Simulation summary

hafnium zirconium selenide HfZrSe4 in I-4m2 by r2SCAN => computed band gap 0.3 eV
LuVS4 in I41/amd, -1% uniaxial strain along [110] by PET-OMat-S+D3(BJ) (machine-learned potential) => energy relative to the unstrained cell 0.151 meV/atom, uniaxial stress, positive in tension -0.210 GPa
Mg4SeTe3 in P-43m by LDA => Poisson's ratio (Hill average) 0.360, longitudinal speed of sound in a polycrystal 3.928 km/s, transverse speed of sound in a polycrystal 1.836 km/s, elastic Debye temperature 196.8 K
Hf3VCN3 in I4mm, +1% biaxial strain in the (001) plane by LDA (remark: doubtful) => density of states within about 0.2 eV of the Fermi level 0.457 states/eV per atom